First-principles data

crystal  symmetry  system  method  ionisation energy [eV]
Sr3Ge2O7  P21/m  (001) slab  r²SCAN+rVV10  3.2
Gd2MoO6  C2/c  (42-1) slab  r2SCAN  6.3